First-principles data

DFT-HSE06 run on Sr2Ge2S5 [#14] finished: computed band gap = 3.12 eV
r²SCAN+rVV10 shifted to the HSE06 gap run on Na3CeU2Se6 [#12] finished: computed blueshift of the absorption onset from the bandgap = 0.05 eV, lowest photon energy with direct absorption coefficient α_dir ≥ 10 μm⁻¹ = 1.05 eV, α_direct at λ = 589 nm = 11 per μm, theoretical maximum power conversion efficiency of a 0.5 μm thick solar cell from direct absorption = 26.8 %
DFT-r2SCAN run on LaAu4 [#139] finished: partial DOS of La 5d states at E_F per eV and La atom = 0.54, partial DOS of La 4f states at E_F per eV and La atom = 0.079, partial DOS of Au 5d states at E_F per eV and Au atom = 0.055
r²SCAN+rVV10 run on AgMnTe3 [#15] finished: partial DOS of Ag 4d states at E_F per eV and Ag atom = 0.052, partial DOS of Mn 3d states at E_F per eV and Mn atom = 0.33, partial DOS of Te 5s states at E_F per eV and Te atom = 0.018, partial DOS of Te 5p states at E_F per eV and Te atom = 0.50
DFT-r2SCAN run on Y10In3Bi3 [#189] finished: Bi 6s electron count per atom (filled states) = 1.6, mean energy of the filled bismuth 6s states measured from the Fermi level = -11.47 eV, Bi 6p electron count per atom (filled states) = 3.7, mean energy of the filled bismuth 6p states measured from the Fermi level = -3.07 eV
DFT-r2SCAN run on CeAgF5 [#15] finished: principal EFG component V_zz at the Ag site = -5.77 ×10²¹ V/m², η of the EFG at Ag = 0.07, principal EFG component V_zz at the Ce site = 14.8 ×10²¹ V/m², η of the EFG at Ce = 0.37
DFT-r2SCAN run on Sc6Rh5Zn [#71] finished: intensity reflection coefficient at 450 nm = 31 %, intensity reflection coefficient at 550 nm = 42 %, intensity reflection coefficient at 633 nm = 54 %, intensity reflection coefficient at 650 nm = 57 %
DFT-r2SCAN run on La8Ga2Sb [#12] finished: small-sphere absorption in water over the 400–700 nm range = 17 μm²/μm³, small-sphere absorption in water over the 700–1350 nm range = 4.0 μm²/μm³
DFT-r2SCAN run on K2Th(BO3)2 [#166] finished: K 3p electron count per atom (filled states) = 6.0, occupied K 3p band center relative to the valence band maximum = -12.16 eV, Th 6d electron count per atom (filled states) = 1.4, occupied Th 6d band center relative to the valence band maximum = -3.46 eV, Th 5f electron count per atom (filled states) = 0.7, occupied Th 5f band center relative to the valence band maximum = -2.30 eV
DFT-r2SCAN run on Mn4Ni5Si3 [Amm2] finished: average atomic basin volume of manganese from Bader analysis = 11.1 Å^3, average atomic basin volume of nickel from Bader analysis = 12.2 Å^3, average atomic basin volume of silicon from Bader analysis = 12.9 Å^3
r²SCAN+U run on La3MnO6 [Cmc21] finished: magnetization = 0.29 T
r²SCAN+rVV10 run on CsGdCdS3 [#63] finished: E(VB) − E(VB−1) in the spin channel of the valence-band maximum = 0.00 eV
r²SCAN+rVV10 shifted to the HSE06 gap run on Pd(AsF6)Br [#1] finished: refractive index along the a axis at 589 nm = 0.64, n(589 nm) at 24° from the b axis = 1.65, refractive index n for 589 nm light polarised at 32° to the c axis = 1.75
DFT-r2SCAN run on La2AgIn [Fm-3m] finished: unscreened Drude plasma energy = 2.70 eV, lowest plasmon frequency = 10.71 eV, plasmonic quality factor −ε_1/ε_2 at 633 nm = 0.05, percentage of solar radiation absorbed by an opaque slab = 42 %, VLT (10 nm film) = 25 %, mean imaginary part of the interband dielectric function from 800 to 2500 nm = 38
DFT-r2SCAN run on HfFePt2 [#123] finished: imaginary part of the interband dielectric function at 3 eV = 21, imaginary part of the interband dielectric function at 5 eV = 10
r²SCAN+rVV10 run on Rb3Na3MgBr8 [#166] finished: Na quadrupolar coupling constant C_Q (absolute value) = 0.815 MHz, Na NQR frequency ν_NQR (highest line) = 0.409 MHz, principal EFG component V_zz at the Mg site = 0.151 ×10²¹ V/m², η of the EFG at Mg = 0.00, Mg quadrupolar coupling constant C_Q (absolute value) = 0.726 MHz, Mg NQR frequency ν_NQR (highest line) = 0.218 MHz